* orthorhombic Mo2ZrO8: Meep, on r2SCAN with the gap of HSE06 efficiency of one zone of a flat lens at a wavelength of 532 nm 24.4 %
* SnBa4Sb [I4mm, No. 107]: r²SCAN E_form -0.87 eV atom⁻¹
* Ga2SiS [I-42d, No. 122]: r2SCAN+rVV10 bulk modulus 71 GPa
* Ga2Cu2La [I4/mmm, No. 139], spin-orbit: if heavy: anisotropic Eliashberg theory in r2SCAN anisotropic Eliashberg T_c (r2SCAN, with any spin-orbit correction) 2.8 K
* AlDy3S6 [Cmc21, No. 36]: HSE06+D3 (remark: 4f levels left out) calculated bandgap energy 3.05 eV
* Ga2BaGeS6 [P1, No. 1]: HSE06 volume per atom 23.9 Å3/atom
* Li2O [Fm-3m], temperature: 300: HSE06 HSE06 BTE lattice thermal conductivity κ_L in the best-conducting direction at room temperature 20.72 W/mK, κ_L,avg (300 K, isotopically pure, BTE, HSE06) 21.43 W/mK, fractional four-phonon scattering rate Γ_4/Γ_tot of heat-carrying phonons at room temperature from the HSE06 Boltzmann transport equation (BTE) 11.1 %, cutoff MFP giving half of the total lattice thermal conductivity at room temperature by the BTE with the HSE06 hybrid functional 10.4 nm, lattice thermal conductivity κ_a at room temperature (Boltzmann transport, HSE06 hybrid functional) 20.72 W/mK, lattice contribution to the thermal conductivity along b at room temperature (Boltzmann transport, HSE06 hybrid functional) 20.72 W/mK
* CdTeI [C2/m, No. 12]: r2SCAN+rVV10 magnetic moment 0.00 μB per atom